## monoclinic PdTi3Si4 (Pm, monoclinic)
SCAN results
remark: doubtful: it includes the strain energy of another functional's geometry
heat of formation: -0.6 eV atom⁻¹

## CaMgOS (R3m)
BLYP results
remark: doubtful: the cell's symmetry or starting geometry may have kept it from a lower structure
average volume per atom: 17 A^3/atom

## Fe3P2O10 (C2/m), +2% uniaxial strain along [100]
DFT-PBE results
lattice parameter a: 13.90 Å
b: 5.233 Å
unit-cell parameter c: 5.155 Å
crystallographic density D_x: 3.677 g/cm³
average nearest-neighbor distance ⟨d_NN⟩: 1.654 Å
shortest Fe–neighbor distance in the first coordination shell: 1.862 Å

## cubic ordered Sc0.25Al0.75N (Pm-3m, cubic)
PET-MAD-S 1.6 (machine-learned potential) results
average volume per atom: 9 A^3/atom

## rhombohedral Cr3LaB4O12 (R32, rhombohedral)
PBE+U results
net spin moment: 0.5 μ_B/atom

## tetragonal PdRuSi4 (P4/mmm, tetragonal)
DFT-PBE results
heat of formation: -0.3 eV atom⁻¹

## orthorhombic AgLiF2 (Pmn2_1, orthorhombic)
DFT-PBEsol results
m_e*: 0.72 m_0

## NiAs-type TiAs (P63/mmc)
PET-OMAD-S (machine-learned potential) results
remark: without LO-TO splitting
highest-frequency Γ mode without LO–TO splitting: 280 cm⁻¹

## BiSbS3, 2D sheet
DFT-PBEsol results
lattice parameter a: 3.894 Å
b: 9.199 Å
average nearest-neighbor distance ⟨d_NN⟩: 2.579 Å
thickness t measured between outermost atomic centres: 6.135 Å

## orthorhombic NiPdPtMn (Pmmm, orthorhombic), [001]–[100] shear strain: +3.6%
PW91 results
calculated energy band gap: 0.0 eV

## PtCdInZn (P4mm)
DFT-PBEsol results
average volume per atom: 18 A^3/atom

## hexagonal Ni6B2Pb5 (P-62m, hexagonal)
DFT-PBE results
average volume per atom: 17 A^3/atom

## tetragonal Sn3La2K2O10 (I4/mmm, tetragonal)
CHGNet 0.3.0 (machine-learned potential) results
minimum optical phonon frequency ω_min at the Γ point (imaginary modes negative): -115.7 cm⁻¹

## trigonal Al2Zn (P-3m1, trigonal)
DFT-PBEsol results
crystallographic density D_x: 4.247 g/cm³
average nearest-neighbor distance ⟨d_NN⟩: 2.789 Å
lattice parameter a: 2.796 Å
unit-cell parameter c: 6.894 Å
⟨d_NN⟩ (Zn site, 12-fold coordination): 2.792 Å

## hexagonal Pb2Mo (P6_222, hexagonal)
DFT-r2SCAN results
bulk modulus K: 99 GPa

## V2O5, 2D sheet, uniaxially strained by +3% along a shortest lattice vector, transverse dimensions unchanged
DFT-PBE results
valence band maximum below the vacuum level: 8.7 eV